Simulation summary

Calculations on CH3CH2I* dissociation to C2H5* + I* on CO/Ru(0001) with 9.8 CO species/nm² (supercell area of 1.02 nm²) with harmonic transition-state theory on optB88-vdW//rev-vdW-DF2 (remark: the same calculation in rev-vdW-DF2 missed its lab check on clean surfaces' barriers) yield a lg(k_fwd/s⁻¹) at 200 °C of 5.3, a lg(k_fwd/s⁻¹) at 300 °C of 6.6, a lg(k_fwd/s⁻¹) at 400 °C of 7.5 and a log10 of the reverse rate coefficient in s⁻¹ per surface site at 300 °C, for unit coverages of the reacting species of 2.0.